{"compound": "GeSSe", "system": "isolated sheet, in the SnSSe lattice", "method": "HSE03", "calculated E_gap [eV]": 1.0}
{"compound": "Bi3SbTe6", "system": "sheet, +2% biaxial strain in its plane", "method": "HSE06@PBE", "calculated E_gap [eV]": 1.1}